Fe5S4 (space group I4/m)
functional: r²SCAN+rVV10
cell volume per atom: 15 Å^3/atom

Nb2Ca2O7 (space group Cmc2_1)
functional: BEEF-vdW
conduction-band effective mass: 1.33 m0

ScTiRh (space group P-62m)
functional: OFR2
cell volume per atom: 18 Å^3/atom

1T-PtTe2
functional: r2SCAN
elastic tensor component C33: 23.58 GPa
elastic tensor component C44: 20.86 GPa
polycrystalline Poisson's ratio ν (Hill average): 0.232
longitudinal wave velocity of the polycrystalline aggregate: 2.815 km/s
polycrystalline shear wave velocity: 1.663 km/s
θD from the mean sound velocity: 185.3 K

ordered Ga0.2Al0.8P (space group Imm2), constrained to the GaAl4As5 lattice
functional: PBEsol
calculated lowest direct bandgap: 1.688 eV

Nb4C3N (space group Cmmm)
functional: r²SCAN+SOC
cell volume per atom: 11 Å^3/atom

BaHfV2O8 (space group P-3m1)
functional: HSE06
calculated energy band gap: 4.6 eV

ordered Mg0.5Zn0.5O (space group P-3m1), under 10 GPa
functional: PET-OMat-S+D3(BJ) (machine-learned potential)
mean phonon thermal conductivity κph at a temperature of 300 K: 10.05 W/m-K
κ_lat ⊥ c at room temperature: 11.08 W/m-K
lattice thermal conductivity in the c direction at room temperature: 8.005 W/m-K
mean κ_lat of the monoisotopic crystal at room temperature: 10.33 W/m-K

TiSe (space group P6_3/mmc), +1% [0001] uniaxial strain, lateral dimensions fixed
functional: HSE06
calculated energy band gap: 0.0 eV

RhZnF6 (space group R-3)
functional: r2SCAN
cell volume per atom: 12 Å^3/atom

rutile GeO2 (space group P42/mnm), +3.6% shear strain between [001] and [100]
functional: AM05
calculated energy band gap: 0.9 eV
observed: unstrained GeO2 (rutile, P42/mnm): band gap 4.68 eV

Pt2HfO6 (space group P-31m)
functional: PET-OMat-S (machine-learned potential)
G_VRH: 87.31 GPa
E_VRH: 229.0 GPa
elastic tensor component C11: 360.7 GPa
elastic tensor component C12: 168.7 GPa
elastic tensor component C13: 170.1 GPa
elastic tensor component C33: 195.3 GPa

GeSi2 (space group I-4m2), under biaxial strain of -3% in the (001) plane, other dimensions fixed
functional: GFN1-xTB (tight binding)
strain energy: 25.46 meV per atom
⟨σ∥⟩ (tension positive): -6.455 GPa

YLaInSn (space group F-43m), on the lattice of CaLaInSn
functional: PET-OMat-S (machine-learned potential)
remark: without LO-TO splitting
top zone-centre optical mode: 107 cm⁻¹

PdRuLa2 (space group P4/mmm)
functional: r2SCAN
bulk resistivity × MFP, c direction: 27.27 10⁻¹⁶ Ω m²

Ru3MoSi4 (space group R3)
functional: LDA
E_form: -0.6 eV per atom

AlGa2Ni2 (space group P-3m1), ε_biax = +1% in the (0001) plane
functional: SOGGA
remark: doubtful
strain energy: 2.459 meV per atom

LaNiGe (space group P-6m2)
functional: optPBE-vdW
cell volume per atom: 22 Å^3/atom

ordered CdSn0.5Si0.5N2 (space group I-4), constrained to the Zn2SnSiN4 lattice
functional: HISS
calculated lowest direct bandgap: 3.476 eV

Al5GaSbAs5 (space group P3m1)
functional: PBEsol
E_form: -0.3 eV per atom

zincblende GaSb (space group F-43m)
functional: r2SCAN
cell volume per atom: 29 Å^3/atom

NiCuGe4 (space group R-3m)
functional: LDA
cell volume per atom: 16 Å^3/atom

Sn2ZrSe6 (space group C2/m)
functional: MACE-MPA-0 (machine-learned potential)
remark: doubtful: it includes the strain energy of another functional's geometry
E_form: -0.6 eV per atom

ordered Nb0.5Ta0.5W2 (space group Cmmm)
functional: PBEsol
cell volume per atom: 16 Å^3/atom

TaLaPO (space group P4/nmm)
functional: PBEsol
cell volume per atom: 18 Å^3/atom

Zn3S2Se (space group Immm)
functional: HSE06
remark: without LO-TO splitting
top zone-centre optical mode: 257 cm⁻¹

ordered Mg0.2Zn0.8Te0.4Se0.6 (space group P1)
functional: HSE06
remark: doubtful: it includes the strain energy of another functional's geometry
E_form: -0.8 eV per atom

Ru2PtNi (space group Cmmm)
functional: vdW-DF3-opt2
remark: without LO-TO splitting
top zone-centre optical mode: 250 cm⁻¹

Al2CuSe3I (space group Cm)
functional: LDA
remark: doubtful: it includes the strain energy of another functional's geometry
E_form: -0.7 eV per atom

Nb3Se (space group Pm-3n)
functional: HSE06
cell volume per atom: 17 Å^3/atom

ThCr2Si2-type Ru2BaAs2
functional: mBEEF
N(E) within ~0.2 eV of EF: 0.351 states/eV per atom

NbAs2 (space group C2/m), ε_biax = +1.5% in the (100) plane
functional: PBEsol
lowest zone-centre optic mode frequency (negative when imaginary): 126.5 cm⁻¹